PrCl2F in P63/mmc | DFT (r2SCAN) | m_h* (Fröhlich model) 1.5 m0 | m_e* (Fröhlich model) 1.5 m0
PrVO4 in I41/amd | DFT (r2SCAN) | m_h* (Fröhlich model) 6.3 m0 | m_e* (Fröhlich model) 1.1 m0
cubic ZnIn2S4 in Fd-3m | DFT (r2SCAN) | m_h* (Fröhlich model) 1.5 m0 | m_e* (Fröhlich model) 0.15 m0
Mg3MoN4 in Pmn21 | DFT (r2SCAN) | m_h* (Fröhlich model) 2.3 m0 | m_e* (Fröhlich model) 3.4 m0
MgGeP2 in I-42d | DFT (r2SCAN) | m_h* (Fröhlich model) 0.40 m0 | m_e* (Fröhlich model) 0.36 m0
orthorhombic YF3 in Pnma | DFT (r2SCAN) | m_h* (Fröhlich model) 10 m0 | m_e* (Fröhlich model) 3.6 m0
AgIn3P2Se2 in P-4m2 | DFT (r2SCAN) | m_h* (Fröhlich model) 0.53 m0 | m_e* (Fröhlich model) 0.067 m0
Ga3AlN4 in Pm | DFT (r2SCAN) | m_h* (Fröhlich model) 1.7 m0 | m_e* (Fröhlich model) 0.23 m0
chalcopyrite AgInSe2 | DFT (r2SCAN) | m_h* (Fröhlich model) 0.33 m0 | m_e* (Fröhlich model) 0.063 m0
HgP2 in R3m | DFT (r2SCAN) | m_h* (Fröhlich model) 0.78 m0 | m_e* (Fröhlich model) 0.27 m0
InAl3Sb4 in P-43m | DFT (r2SCAN) | m_h* (Fröhlich model) 0.45 m0 | m_e* (Fröhlich model) 0.27 m0
Na2BeGeCl6 in R3 | DFT (r2SCAN) | m_h* (Fröhlich model) 6.7 m0 | m_e* (Fröhlich model) 1.6 m0
ζ-Nb2O5 | DFT (r2SCAN) | m_h* (Fröhlich model) 4.2 m0 | m_e* (Fröhlich model) 1.6 m0
Hf2ON2 in I4/mmm | DFT (r2SCAN) | m_h* (Fröhlich model) 0.89 m0 | m_e* (Fröhlich model) 0.49 m0
LaVO4 in P4/nbm | DFT (r2SCAN) | m_h* (Fröhlich model) 3.7 m0 | m_e* (Fröhlich model) 1.3 m0
SrMg2(PO4)2 in P-3 | DFT (r2SCAN) | m_h* (Fröhlich model) 7.6 m0 | m_e* (Fröhlich model) 0.51 m0
SrAl2Se4 in Cccm | DFT (r2SCAN) | m_h* (Fröhlich model) 0.89 m0 | m_e* (Fröhlich model) 0.58 m0
CuMg2GaSe4 in I-42m | DFT (r2SCAN) | m_h* (Fröhlich model) 1.3 m0 | m_e* (Fröhlich model) 0.17 m0
SrB2Se6 in Cmc21 | DFT (r2SCAN) | m_h* (Fröhlich model) 2.2 m0 | m_e* (Fröhlich model) 0.97 m0
WMoSe4 in P-6m2 | DFT (r2SCAN) | m_h* (Fröhlich model) 0.92 m0 | m_e* (Fröhlich model) 0.62 m0
rhombohedral WS2 | DFT (r2SCAN) | m_h* (Fröhlich model) 0.67 m0 | m_e* (Fröhlich model) 0.59 m0
TeSe in P1 | DFT (r2SCAN) | m_h* (Fröhlich model) 0.39 m0 | m_e* (Fröhlich model) 0.13 m0
La6MoO12 in R-3 | DFT (r2SCAN) | m_h* (Fröhlich model) 6.4 m0 | m_e* (Fröhlich model) 13 m0
delafossite AgAlO2 in R-3m | DFT (r2SCAN) | m_h* (Fröhlich model) 2.0 m0 | m_e* (Fröhlich model) 0.60 m0